Simulation summary

- GaInPSb (R3m, #160), +4.5% shear strain between [0001] and [1-100]: DFT-PBE average nearest-neighbor distance ⟨dNN⟩ 2.589 Å, distance from phosphorus to the closest atom in its first coordination shell 2.549 Å, largest P–ligand distance in the first coordination shell 2.580 Å